Calculated properties

crystal; space group; functional; result
orthorhombic Ge6MoZr2; #21; PBEsol; lowest ω_opt(Γ) (< 0 if imaginary) 91.54 1/cm
tetragonal B2CaFe2; #139; SevenNet-l3i5 (machine-learned potential); Debye temperature Θ_D from the average sound velocity 481.0 K